Computed values

We ran PW91 on CsCl-type InRh [Pm-3m] and found that its density of states N(E) averaged over approximately EF ± 0.2 eV is 0.586 states/eV per atom and its mean magnitude of the group velocity on the Fermi surface is 3.771 10⁵ m/s. When L10 AuAg [P4/mmm] (+3% uniaxial strain along [100], other dimensions held) is calculated with PBE+D3(BJ), the density of states N(E) averaged over approximately EF ± 0.2 eV is 0.266 states/eV per atom, the mean magnitude of the group velocity on the Fermi surface is 12.71 10⁵ m/s, the E_strain is 7.918 meV atom⁻¹ and the uniaxial stress σ (positive in tension) is 4.787 GPa. When TiWN2 [P-6m2, #187] (+1% biaxial strain in the (0001) plane) is calculated with rev-vdW-DF2 (remark: doubtful: the average over energy may be far from the value at the Fermi level itself, and can even change the other way), the density of states N(E) averaged over approximately EF ± 0.2 eV is 0.479 states/eV per atom. We ran GGA-PBEsol on MgGa5 [P-6m2, #187] and found that its density of states N(E) averaged over approximately EF ± 0.2 eV is 0.404 states/eV per atom. We ran DFT-LDA on Co3NiSi4 [R3, #146] and found that its density of states N(E) averaged over approximately EF ± 0.2 eV is 0.399 states/eV per atom. When Cu5NiSn2 [Pmm2, #25] (-1.2% uniaxial strain along [001]) is calculated with DFT-LDA, the density of states N(E) averaged over approximately EF ± 0.2 eV is 0.337 states/eV per atom and the uniaxial stress σ (positive in tension) is -0.997 GPa. We ran r2SCAN+rVV10 on RuIr3Ni2Si3 [P3m1, #156] (-3% uniaxial strain along [0001]) and found that its density of states N(E) averaged over approximately EF ± 0.2 eV is 0.659 states/eV per atom. When AgTe [F-43m, #216] is calculated with PBE+D3(BJ), the density of states N(E) averaged over approximately EF ± 0.2 eV is 0.844 states/eV per atom, the mean magnitude of the group velocity on the Fermi surface is 5.761 10⁵ m/s, the elastic constant C11 is 48.66 GPa, the elastic constant C12 is 50.95 GPa and the elastic constant C44 is 1.65 GPa.